Sb substituting for Mn in MnSe (space group P4/nmm) (1 in 16) was studied in r²SCAN+rVV10 (remark: doubtful: it includes the strain energy of another functional's geometry), where its substitutional energy equals 3.52 eV.
Within r²SCAN+D3(BJ)-ATM, Sb substituting for As (site 3 of 3) in ScAs3S6 (space group P21/m) (1 in 12) is found to have a substitutional energy of -0.49 eV.
A niobium-for-antimony substitution (Nb_Sb) in SnSb2Te4 (space group R-3m, rhombohedral) (1 in 8) was studied in LAK (remark: doubtful: it includes the strain energy of another functional's geometry), where its substitutional energy equals -0.58 eV.
Ag substituting for Mg in Mg2La3Au3Sn (space group Amm2) (1 in 8) was studied in r²SCAN+SOC (remark: doubtful: it includes the strain energy of another functional's geometry), where its substitutional energy equals 0.47 eV.
An indium-for-silver substitution (In_Ag) (site 1 of 3) in Ag9Mg2Sr (space group C2/m, monoclinic) (1 in 27) was studied in DFT-r2SCAN (remark: doubtful), where its substitutional energy equals -0.17 eV.
Mn substituting for Co (site 1 of 2) in Ti6Co7Al16 (space group Fm-3m) (1 in 7) was studied in rMS-RPBEl (remark: doubtful: it includes the strain energy of another functional's geometry), where its substitutional energy equals 1.47 eV.
Within DFT-PBEsol, a cobalt-for-gallium substitution (Co_Ga) (6-fold site) in a sheet of Ga2S3 (gallium(III) sulfide) (1 in 16) is found to have a substitutional energy of 0.60 eV.
Within DFT-PBEsol, a niobium-for-copper substitution (Nb_Cu) in CuBC4N4 (copper(I) tetracyanoborate) (space group P-43m, cubic) (1 in 4) (remark: doubtful: two programs disagree under PBEsol) is found to have a substitutional energy of 1.22 eV.
Within vdW-DF2, an arsenic-for-phosphorus substitution (As_P) in Sc8P3S4O (space group R-3m, rhombohedral) (1 in 6) (remark: doubtful: it includes the strain energy of another functional's geometry) is found to have a substitutional energy of 0.78 eV.
Bi substituting for Mg in Mg2Sc3MnS8 (space group R-3m) (1 in 4) was studied in PET-OMat-S (machine-learned potential), where its substitutional energy equals 2.63 eV.
Mo substituting for Ru in B2 VRu (space group Pm-3m) (1 in 16) was studied in optB88-vdW (remark: doubtful: it includes the strain energy of another functional's geometry), where its substitutional energy equals -0.56 eV.
A chlorine-for-selenium substitution (Cl_Se) (next to 2 Ta and 1 W) in WTaS3Se (space group P1, triclinic) (1 in 4) was studied in PET-MAD-S 1.6 (machine-learned potential) (remark: doubtful: it includes the strain energy of another functional's geometry), where its substitutional energy equals -0.78 eV.
Within PET-OMat-S (machine-learned potential), a niobium-for-tantalum substitution (Nb_Ta) in PtTa2 (space group I4/mcm, tetragonal) (1 in 16) is found to have a substitutional energy of 0.08 eV.
Within rVV10, a bromine-for-iodine substitution (Br_I) (site 3 of 3) in LuSbI6 (space group C2, monoclinic) (1 in 24) is found to have a substitutional energy of -0.35 eV.
Within DFT-PBEsol, an iron-for-ruthenium substitution (Fe_Ru) in RuTaP (space group Pnma, orthorhombic) (1 in 8) is found to have a substitutional energy of -0.17 eV.
Within MACE-MPA-0 (machine-learned potential), a gallium-for-tin substitution (Ga_Sn) in Sn2Mg2GeO8 (space group C2/m, monoclinic) (1 in 4) is found to have a substitutional energy of 0.38 eV.
Within DFT-HSE06, a zinc-for-nickel substitution (Zn_Ni) in half-Heusler SnNiU (1 in 8) (remark: doubtful: it includes the strain energy of another functional's geometry) is found to have a substitutional energy of -4.48 eV.
Within DFT-r2SCAN, a substitutional silicon dopant (Si_W) (12-fold site) in A15 tungsten (1 in 32) (remark: doubtful) is found to have a substitutional energy of 0.24 eV.
A bismuth-for-selenium substitution (Bi_Se) (site 9 of 9) in MoTa4SSe9 (space group Cm, monoclinic) (1 in 27) was studied in PET-OMat-S (machine-learned potential) (remark: doubtful: it includes the strain energy of another functional's geometry), where its substitutional energy equals 1.53 eV.
A cobalt-for-nickel substitution (Co_Ni) in NiTa2O6 (nickel tantalate) (space group P42/mnm, tetragonal) (1 in 4) was studied in r²SCAN+rVV10, where its substitutional energy equals -0.01 eV.
Within DFT-HSE06, an aluminum-for-gallium substitution (Al_Ga) (site 4 of 4) in Ga9TiSc2 (space group P4/mmm, tetragonal) (1 in 18) is found to have a substitutional energy of -0.03 eV.
A lithium-for-tantalum substitution (Li_Ta) in D022 tantalum trialuminide (1 in 9) was studied in DFT-HSE06, where its substitutional energy equals 1.55 eV.
Within vdW-DF-cx, an aluminum-for-magnesium substitution (Al_Mg) in Ga2MgCa (space group P4/mmm, tetragonal) (1 in 8) (remark: doubtful: it includes the strain energy of another functional's geometry) is found to have a substitutional energy of 0.32 eV.
A gallium-for-silicon substitution (Ga_Si) in Ir2Si (space group Pnma, orthorhombic) (1 in 8) was studied in DFT-r2SCAN, where its substitutional energy equals 0.80 eV.
Lu substituting for Ca in CaTi2O4 (space group Cmcm) (1 in 6) was studied in DFT-HSE06, where its substitutional energy equals 0.04 eV.
Na substituting for Sr in SrAg2S2 (space group P-3m1) (1 in 9) was studied in DFT-HSE06, where its substitutional energy equals 3.55 eV.
Within MS-PBEl, N substituting for O (site 2 of 2) in Cs4O5At (space group I4) (1 in 15) (remark: doubtful: it includes the strain energy of another functional's geometry) is found to have a substitutional energy of 4.30 eV.
A gold-for-niobium substitution (Au_Nb) in cation-ordered rocksalt lithium orthoniobate (1 in 4) was studied in DFT-PBEsol, where its substitutional energy equals 10.52 eV.
Within PET-OMAD-S (machine-learned potential), Se substituting for N in NbCrN (space group P4/nmm) (1 in 8) is found to have a substitutional energy of 3.83 eV.
Within DFT-r2SCAN, an indium-for-germanium substitution (In_Ge) in PdHf2Ge2 (space group P4/mbm, tetragonal) (1 in 12) is found to have a substitutional energy of 1.43 eV.
A tellurium-for-sulfur substitution (Te_S) (site 6 of 6) in Hg3Cd4S6Se (space group P1, triclinic) (1 in 12) was studied in r²SCAN+D3(BJ)-ATM (remark: doubtful: it includes the strain energy of another functional's geometry), where its substitutional energy equals 0.59 eV.
Within r²SCAN+rVV10, a manganese-for-hafnium substitution (Mn_Hf) in Nb3Ta3Hf2C8 (space group C2/m, monoclinic) (1 in 4) (remark: doubtful: it includes the strain energy of another functional's geometry) is found to have a substitutional energy of 3.39 eV.